Simulation summary

iridium ditelluride(010) surface (C2/m) (thickness t = 8.0 Å) was studied in RPBE (remark: doubtful: it includes the strain energy of another functional's geometry), where its γ_surf equals 0.74 J/m^2.
Al2Ti(111) surface (Fm-3m) (thickness t = 17.8 Å) was studied in vdW-DF-cx, where its DOS near E_F (about ±0.2 eV) equals 0.842 states/eV per atom.
Within DFT-PBE, Nb2CN(11-20) surface (P3m1) (thickness t = 8.1 Å) (remark: doubtful: it includes the strain energy of another functional's geometry) is found to have a γ_surf of 1.47 J/m^2.
Within MEAM (force field), Pd2Ni3 (C2/m) is found to have a mean atomic volume of 12.7 Å³ per atom.
The (100) surface of SrCu2O3 (Cmmm) (3.9 Å film) was studied in DFT-PBEsol, where its ionization energy equals 4.52 eV.
A sheet of Sn3GeO4 (I4mm) (1 layer) was studied in rev-vdW-DF2, where its ionization energy equals 5.58 eV.
TiSiC2(11-20) surface (P3m1) (thickness t = 8.0 Å) was studied in vdW-DF-C09, where its EA equals 3.29 eV.
Within PET-MAD-S 1.6 (machine-learned potential), osmium(IV) sulfide(100) surface (Pnnm) (thickness t = 13.5 Å) is found to have a γ_surf of 2.07 J/m^2.